r2SCAN run on gugiaite (Ca2BeSi2O7) finished: conduction-band effective mass = 0.53 m₀
r²SCAN+rVV10 run on Tl2ZnSe2 in P-4m2 finished: conduction-band effective mass = 0.25 m₀
r2SCAN run on NaBeAs in P4/nmm finished: conduction-band effective mass = 0.46 m₀
r2SCAN run on KHf2N3 in I4/mmm, tetragonal finished: conduction-band effective mass = 0.34 m₀
r²SCAN+rVV10 run on SrCa2Sb2 in P-3m1, trigonal finished: conduction-band effective mass = 0.66 m₀
r²SCAN+rVV10 run on HfSb2S5 in C2/m finished: conduction-band effective mass = 0.70 m₀
r²SCAN+rVV10 run on orthorhombic PbBr2 finished: conduction-band effective mass = 0.79 m₀
r²SCAN+D4 run on ordered MoTe0.5S1.5 in P3m1, trigonal finished: conduction-band effective mass = 0.62 m₀
r²SCAN+rVV10 run on YInTeSe in R3m, rhombohedral finished: conduction-band effective mass = 0.71 m₀
r2SCAN run on KSrBiZrO6 in F-43m, cubic finished: conduction-band effective mass = 0.37 m₀
r²SCAN+D4 run on AgHF2 in P4/mmm finished: conduction-band effective mass = 0.53 m₀
r²SCAN+rVV10 run on CrSCl in Pmmn, orthorhombic finished: conduction-band effective mass = 0.57 m₀
r2SCAN run on NaMgAs in P4/nmm finished: conduction-band effective mass = 0.17 m₀
r2SCAN run on Rb3YP2 in Ibam, orthorhombic finished: conduction-band effective mass = 0.43 m₀
r2SCAN run on thortveitite-type Sc2Ge2O7 in C2/m, monoclinic finished: conduction-band effective mass = 2.59 m₀
r²SCAN+rVV10 run on CaSnN2 in R-3m, rhombohedral finished: conduction-band effective mass = 0.21 m₀